Simulation summary

Crystal & Symmetry & Case & Method & Result \\
\hline
NbI5 & P-1 & at 6 GPa & BEEF-vdW & computed minimum direct energy gap 0.288 eV \\
Sr3V2O8 & R-3m & +1.5% biaxial strain in the (0001) plane & PBEsol & strain energy E_s 2.126 meV per atom; average of the two in-plane principal stresses (tension taken as positive) 1.834 GPa \\